First-principles data

Crystal  Space group  Theory  Result
MgMnS₄Ti  No. 74  r²SCAN  absolute value of the nuclear quadrupole coupling constant of manganese 20.3 MHz; highest ν_NQR(Mn) 5.98 MHz; Vzz at the Ti nucleus 1.19 ×10²¹ V/m²; EFG asymmetry (Ti) 0.60; absolute value of the nuclear quadrupole coupling constant of titanium 7.08 MHz; highest ν_NQR(Ti) 1.46 MHz
BaPdPt₂  No. 166  r²SCAN  cell volume per atom 20.3 Å3/atom
Hf4NbC5  I4/m  r²SCAN  450 nm reflectance 39 %; 550 nm reflectance 41 %; 633 nm reflectance 41 %; 650 nm reflectance 41 %
Ba₃BiRh  No. 221  HSE06  calculated E_gap 0.00 eV
BiNaOSr₂  No. 123  r2SCAN+rVV10  6s orbital population per Bi atom (occupied states) 1.8; occupied Bi 6s band center relative to the valence band maximum -9.94 eV; 6p orbital population per Bi atom (occupied states) 4.9; occupied Bi 6p band center relative to the valence band maximum -1.38 eV; 2p orbital population per O atom (occupied states) 5.4; occupied O 2p band center relative to the valence band maximum -2.98 eV
Au₂GaSnSr  No. 129  r²SCAN  plasma energy 5.24 eV; rms band velocity at the Fermi level 7.60 ×10⁵ m/s; λ × ρ0 14.6 ×10⁻¹⁶ Ω m²; smallest principal plasma frequency 2.88 eV; maximum Drude plasma frequency 6.08 eV; product of resistivity and electron mean free path along the most favourable axis 10.7 ×10⁻¹⁶ Ω m²
CaGa₃Ru₂  No. 191  r²SCAN  Vzz at the Ca nucleus 7.24 ×10²¹ V/m²; EFG asymmetry (Ca) 0.00; absolute value of the nuclear quadrupole coupling constant of calcium 7.14 MHz; highest ν_NQR(Ca) 1.53 MHz; Vzz at the Ru nucleus -1.37 ×10²¹ V/m²; EFG asymmetry (Ru) 0.00
Cl₂CsO₃SeY  No. 14  r2SCAN+rVV10 shifted to the HSE06 gap  static refractive index n(0) 1.68; electronic contribution to the dielectric constant 2.84; refractive index n (λ = 589 nm) 1.71; long-wavelength birefringence 0.048; birefringence (λ = 589 nm) 0.051; Abbe number 44